Simulation summary

At the r2SCAN ΔSCF on r2SCAN+rVV10 geometries level, an O atom (in C9H24HfN3O3; bonded to H and O; donating an H bond to O) of the adsorbed product of the step O-Hf(NEtMe)3* + O3 → O-Hf(NEtMe)2(NMeCHMe-OOOH)* (earlier: Hf(NEtMe)4 binds at O-H and loses NEtMe as HNEtMe) on hydroxyl-covered monoclinic HfO2(-111) with OH densities of 2.3 nm⁻² (terminal) and 2.3 nm⁻² (bridging) (θ = 0.76 nm⁻²) (remark: not checked against measurements; the product may have lower forms; less sure, as electrons probably drifted into a level that the hole pulls down) shows an O 1s core-electron binding energy shift (ΔCEBE) relative to O bound to O in an isolated O3 molecule of -2.71 eV and a final-state contribution ΔE_final to the O 1s BE shift from O bonded to a neighboring O in gaseous O3 of -2.18 eV.
At the r2SCAN ΔSCF on r2SCAN+rVV10 geometries level, a surface Ru atom (bonded to O and 9 Ru, and to Ga of the adsorbate; 1.1 Å below the adsorbate-free surface's top heavy atom; one of 2 alike) beside reacted GaCl3 (split into ClGa (on Ru) and 2 × Cl (on Ru)) on Ru(0001)-p(2×2)-O (θ = 1/4, hcp sites) (θ = 0.99 nm⁻²) (remark: its lab check passed, but had no case like this; other products may be lower) shows a binding energy of the Ru 3d5/2 photoemission line (zero at the Fermi level, calibrated using one measured line) of 280.04 eV, an E_B(Ru 3d5/2) − E_B(substrate Ru 3d5/2) of 0.04 eV, an initial-state Ru 3d5/2 chemical shift referenced to the substrate signal of 0.09 eV and a Ru 3d5/2 core-level shift from the substrate line (final-state part only) of -0.05 eV.
At the LAK + Boltzmann transport with a constant mean free path level, La2Ni5C3 [P4/mbm, no. 127] (structure optimized with r2SCAN) (remark: not checked against measurements) shows an orbital MR (B ⊥ I, Bλ = 100 T nm, three-axis average) of 3.7 %, an orbital MR (B ⊥ I, Bλ = 1000 T nm, three-axis average) of 100 %, an orbital magnetoresistance with field parallel to current (average of three axes, B times mean free path = 100 T nm) of 1.3 % and an orbital magnetoresistance with field parallel to current (average of three axes, B times mean free path = 1000 T nm) of 16 %.
At the transition-state theory on rev-vdW-DF2//r2SCAN+rVV10 (no better than guessing on published processes) level, the initial uptake of methoxo(methyl)bis(methylcyclopentadienyl)hafnium after the inhibitor 3-hexyne (100 Pa; a layer with a one-molecule gap in each cell wherever it stays) on clean Cu(111) compared with amorphous HfO2 with an OH density of 6.7 nm⁻² (p_precursor = 10 Pa) (remark: this method missed its lab check on sticking probabilities; first steps on ideal surfaces, not a film's selectivity; one patch of a glass that a learned potential made; the limits are for a further step that takes 1 s or no time; this approach missed its lab check on selectivity; uptake on HfO2 may be too low) shows a lower bound on the orders of magnitude by which uptake is faster on Cu(111) than on HfO2 at 150 °C of -7.8, a lower bound on the orders of magnitude by which uptake is faster on Cu(111) than on HfO2 at 350 °C of -5.3, an upper bound for the uptake rate on Cu(111) relative to that on HfO2, as log10, at 150 °C of 0.4 and an upper bound for the uptake rate on Cu(111) relative to that on HfO2, as log10, at 350 °C of 0.3.
At the r2SCAN with semicore states level, an In atom (bonded to 5 O at 2.10 to 2.32 Å) in a-InGaZnO (In:Ga:Zn = 2:1:2) (pristine, quenched model 1) (remark: such values missed their lab check, which had only other elements; a learned potential made the glass) shows a nuclear quadrupole interaction constant C_Q(¹¹⁵In) of 215 MHz.
At the PBEsol on HSE06 geometries level, F on O's site next to a vacancy of Zn in wurtzite ZnO [P63mc] (charge 0, spin 1/2, about C1 symmetry, nucleus: F with 3 Zn at 2.04 to 2.06 Å, part of the defect, 3.65 Å from the atom with the most spin) shows a spin-up minus spin-down electron count in the atom's Voronoi cell of 0.000 electrons.
At the ωB97X-D3(BJ) level, the transition state of the gas-phase protolysis Ir(EtCp)(cod) + HCl → Ir(cod)Cl + EtCpH (singlet path; EtCpH: 1-ethylcyclopentadiene, cod: 1,5-cyclooctadiene) shows a r(Ir–C) for the bond being broken of 2.20 Å, a breaking-bond Ir-C MBO of 1.83, a r(H–Cl) for the bond being broken of 1.95 Å, a breaking-bond H-Cl MBO of 0.27, a length of the developing iridium–chlorine bond of 3.50 Å and a Mayer bond order of the developing iridium–chlorine bond of 0.18.
At the r2SCAN+rVV10 level, one N2 molecule in hydrogenated amorphous carbon (a-C:H) with 36% H (modelled as C96H54) (at one cell's lowest site, centred 2.33 Å from the nearest atom of the undisturbed glass, closest contact N to H 2.41 Å) (remark: not checked against measurements; the glass is a bond-switching model; for the intact gas, which may also react with the glass) shows an E_sol (vs. free gas, < 0 if bound) of -0.13 eV and a zero-point correction to the dissolution energy of 0.04 eV.
According to HSE06 on r2SCAN geometries, an In atom (bonded to 5 O at 2.06 to 2.25 Å) in a-InGaZnO (In:Ga:Zn = 2:1:1) (pristine, quenched model 2) (remark: such values missed their lab check, which had only other elements; a learned potential made the glass; the sign means little, as η is near 1) has a nuclear quadrupole interaction constant C_Q(¹¹⁵In) of -307 MHz.
At the ωB97X-D3(BJ) level, gaseous Rh(MeCp)(CO)⁺ (doublet, cation of: carbonyl(methylcyclopentadienyl)rhodium) shows a Rh Hirshfeld charge of 0.46 e, a Hirshfeld charge of the methylcyclopentadienyl group of 0.42 e, a total Hirshfeld charge of the carbon monoxide ligand of 0.11 e, a Hirshfeld spin on Rh of 0.66, a Hirshfeld ρ_spin(MeCp) of 0.28 and a Hirshfeld spin density on the CO ligand of 0.06.
According to LAK ΔSCF on r2SCAN geometries, an O atom (neighbours Ga at 1.81 Å (which has 4 O), Zn at 2.00 Å (5 O), In at 2.16 Å (5 O); 2.41 Å from the defect) at interstitial H (charge -1; as H on metal; nearest metals Zn at 1.6 Å, In at 2.1 Å, Ga at 2.7 Å, In at 2.8 Å and In at 3.3 Å) in a-InGaZnO (In:Ga:Zn = 2:2:1) (remark: not checked against measurements; a learned potential made the glass; usually not the lowest form at this charge; includes a lasting rearrangement of the glass; without the cell's charged background, about 0.2 eV higher per unit of positive charge) has a ΔE_B(O 1s) with respect to the pristine-film O average of -0.73 eV.
According to rev-vdW-DF2, the reaction Pt(acac)2* + H* → Pt(acac)* + Hacac* on Si-terminated PtSi(011) (axes b < a < c) (Hacac: acetylacetone (enol), acac: acetylacetonate) (remark: this method puts whole depositions too far uphill) has a ΔE_r (each adsorbed species calculated separately) of -2.72 eV.
According to r2SCAN, CoSi2 [Fm-3m] (fluorite-type structure, under a constant hydrostatic tension of 2 GPa, in tension along [100], other stresses relaxed, stress and strain counted from the hydrostatic state) (remark: run without spin, though a magnetic state lies lower at the highest stress; past the first instability in r2SCAN) has a volume change at 45% tensile strain of 20.0 %, a volume change at 47.5% tensile strain of 21.5 %, a volume change at 50% tensile strain of 23.2 %, a volume change at 52.5% tensile strain of 24.8 %, a volume change at 55% tensile strain of 26.5 % and a volume change at 57.5% tensile strain of 28.3 %.
At the r2SCAN+rVV10 level, 4-atom Ag cluster on the TiN(111) surface terminated with a monolayer of NH substituting for the next N layer (adsorption only, no surface reaction) (remark: this method missed its lab check; a larger cell may hold a lower, longer shape; an idealized termination) shows an energy of the heaped or upright form less the flat-lying form of -0.25 eV.
According to ωB97M-V//ωB97X-D3(BJ), the gas-phase ion-pair formation e⁻ + AsH2(OtBu) → AsH(OtBu)⁺ + H⁻ + e⁻ (remark: not checked against measurements) has a 0 K thermochemical limit for the reaction of 9.62 eV.
According to r2SCAN with semicore states, a Zn atom (bonded to 4 O at 1.93 to 2.06 Å) in a-InGaZnO (In:Ga:Zn = 3:1:2) (pristine, quenched model 3) (remark: such values missed their lab check; a learned potential made the glass) has a C_Q(⁶⁷Zn) of 30.1 MHz.
According to rev-vdW-DF2, an ordered monolayer of the thiol C11H24S (R-SH → RS* + ½ H2, R = undecyl) on clean Pt(111) (remark: not checked against measurements; a small difference, which magnifies errors) has a grafting energy per additional molecule between grafting densities of 3.75 and 4.28 nm⁻² (negative = favourable) of -1.9 eV and a grafting energy per additional molecule between grafting densities of 4.28 and 5.00 nm⁻² (negative = favourable) of -1.4 eV.
According to r2SCAN, Au on Ga's site in wurtzite GaN [P63mc] has a r_min(Au–N), charge state q = +1 of 2.12 Å, a displacement of Au from the lattice site in charge state +1 of 0.03 Å, a r_min(Au–N), charge state q = -1 of 2.10 Å, a displacement of Au from the lattice site in charge state -1 of 0.37 Å, a r_min(Au–N), charge state q = -2 of 2.15 Å and a displacement of Au from the lattice site in charge state -2 of 0.44 Å.
At the RPBE//rev-vdW-DF2 level, MoBr3 adsorbed on Si-terminated Mo3Si(110) (remark: the same calculation in rev-vdW-DF2 missed its lab check on binding energies) shows a Gibbs adsorption energy within the harmonic approximation at 200 °C and 10 Pa of -1.31 eV, a Gibbs adsorption energy within the harmonic approximation at 300 °C and 10 Pa of -1.02 eV and a Gibbs adsorption energy within the harmonic approximation at 400 °C and 10 Pa of -0.73 eV.
At the PBE0-D3(BJ)//ωB97X-D3(BJ) level, the gas-phase dissociative electron attachment e⁻ + WF5(OtBu) → WF4(OtBu)⁻ + F (remark: not checked against measurements) shows a 0 K thermochemical limit for the reaction of 3.42 eV.
According to r2SCAN+rVV10, initially bare AlN(10-10), after adsorbing 9.7 HBr per nm² (0.93 nm² cell) (remark: a rebuilt layer, which a real surface needn't reach) has a mean Bader charge before the modification, lifted surface Al bonded to 4 Br of the added atoms of 2.43 e and a Bader charge after modification (mean), lifted surface Al bonded to 4 added Br of 2.37 e.
At the HSE06 on r2SCAN geometries level, an O atom (bonded to 3 In; 2.97 Å from the defect) at an O vacancy holding one H (charge +1; as H on metal; the missing O was bonded to 3 In and 1 Zn; nearest metals Zn at 1.8 Å, In at 2.2 Å, In at 2.3 Å, In at 2.5 Å and In at 3.6 Å) in amorphous In-Ga-Zn oxide (In:Ga:Zn = 5:1:3) (remark: such values missed their lab check; a learned potential made the glass) shows a ¹⁷O quadrupole coupling C_Q (eQV_zz/h) of 4.51 MHz.
At the scalar-relativistic Hartree-Fock level, a single gas-phase pair of neutral Ar and Ru atoms (lowest electronic state found, relative to the separated-atom limit) (remark: not checked against measurements) shows an interaction potential at an internuclear distance of 0.25 Å of 8462.7 eV, an interaction potential at an internuclear distance of 0.3 Å of 5617.3 eV, an interaction potential at an internuclear distance of 0.35 Å of 3899.0 eV, an interaction potential at an internuclear distance of 0.4 Å of 2708.1 eV, an interaction potential at an internuclear distance of 0.45 Å of 1940.5 eV and an interaction potential at an internuclear distance of 0.5 Å of 1431.2 eV.
At the r2SCAN + Boltzmann transport with a constant relaxation time level, Rh2B [Pnma, no. 62] (r2SCAN-relaxed structure, b < a < c) (remark: this method missed its lab check on Hall coefficients for a constant mean free path; a component's sign depends on the scattering that is assumed) shows an ordinary low-field Hall coefficient R_H for B ∥ a at 295 K (negative for electrons) of -0.684 ×10⁻¹⁰ m³/C, an ordinary low-field Hall coefficient R_H for B ∥ b at 295 K (negative for electrons) of -2.36 ×10⁻¹⁰ m³/C, an ordinary weak-field Hall coefficient at 295 K with the field along the c axis (negative for electron-like carriers) of 2.08 ×10⁻¹⁰ m³/C and an orientation-averaged normal Hall coefficient at 295 K (low field, negative for n-type conduction) of -0.321 ×10⁻¹⁰ m³/C.
According to LAK + Landauer transport, the (103) twin boundary in MnP-type NiSi (remark: the same calculation in r2SCAN missed its lab check on pure metals' clean boundaries; a lower structure may exist) has a resistance–area product (RA) of 2.26 fΩ m², an average electron reflection coefficient of 55.9 % and a G/A (Landauer) of 0.2469 ×10¹⁵ S/m².
At the ωB97M-V//ωB97X-D3(BJ) level, the gas-phase abstraction AlH(CH3)2 + Cl → AlH(CH2)(CH3) + HCl shows a H(products) − H(reactants) at 298 K of -20.8 kJ mol⁻¹, a ΔG_r at 1 bar and 100 °C of -28.1 kJ mol⁻¹, a ΔG_r at 1 bar and 200 °C of -30.6 kJ mol⁻¹, a ΔG_r at 1 bar and 300 °C of -33.2 kJ mol⁻¹ and a ΔG_r at 1 bar and 400 °C of -35.9 kJ mol⁻¹.
According to rev-vdW-DF2, Pt2Al3 [P-3m1, no. 164] has a heat of formation at 298 K from harmonic phonons of -0.988 eV/atom.
At the scalar-relativistic MP2 level, a single gas-phase pair of neutral Ni and Rb atoms (lowest electronic state found, relative to the separated-atom limit) (remark: not checked against measurements) shows an interaction potential at an internuclear distance of 2.2 Å of -0.207 eV and an interaction potential at an internuclear distance of 2.4 Å of -0.819 eV.
According to ωB97M-V/SMD//B3LYP-D4, aqueous-phase Ge-O bond scission by H3PO4 in the SiGe oxide model cluster GeF3-OSiH3 (3 added explicit waters, c(etchant) = 1 mol/L, along the associative path) (remark: this method missed its lab check; the change with temperature is unreliable) has an activation free energy at 80 °C (largest rise from the reactants or any earlier minimum) of 54.2 kJ mol⁻¹, a log10 of the pseudo-first-order Eyring rate constant per bond in s⁻¹ at 80 °C and 1 mol/L etchant of 4.8, an activation free energy at 160 °C (largest rise from the reactants or any earlier minimum) of 60.5 kJ mol⁻¹ and a log10 of the pseudo-first-order Eyring rate constant per bond in s⁻¹ at 160 °C and 1 mol/L etchant of 5.7.
At the r2SCAN with semicore states level, an O atom (bonded to 2 Ga and 2 Zn at 1.86 to 2.11 Å) in amorphous In-Ga-Zn oxide (In:Ga:Zn = 1:3:2) (defect-free, quenched sample 4) (remark: such values missed their lab check; a learned potential made the glass) shows a ¹⁷O quadrupole coupling C_Q (eQV_zz/h) of -2.11 MHz.
At the LAK on r2SCAN geometries level, an O atom (bonded to 2 In and 1 Ga; 2.93 Å from the defect) at an O vacancy (charge +2; the missing O was bonded to 1 In and 3 Zn; nearest metals Zn at 2.1 Å, In at 2.2 Å, Zn at 2.7 Å, Zn at 2.8 Å and Ga at 3.3 Å) in amorphous InGaZnO4 of low density (5.53 g/cm³) (remark: such values missed their lab check; a learned potential made the glass) shows a ¹⁷O quadrupole coupling C_Q (eQV_zz/h) of 4.80 MHz.
According to r2SCAN, Sb-doped 4H-SiC (P6₃mc, 1.0×10²¹ cm⁻³, 2.08% of Si sites substituted) (r2SCAN cell dimensions of the dopant-free crystal, periodic neutral dopants, h site 4-fold coordinated by C, local point group 3m, spin-orbit effects excluded) (remark: not checked against measurements; another form is close in energy, and other methods may prefer it) has an E_F relative to the CB edge (undoped host, equal number of excess electrons, jellium countercharge) of 0.332 eV.